Computed values

formula  symmetry  case  functional  energy of formation [eV]
In2GaAlN4  No. 6  neutral Ga antisite on the Al site, 32-atom cell, from the pure elements  GGA-PBE  1.70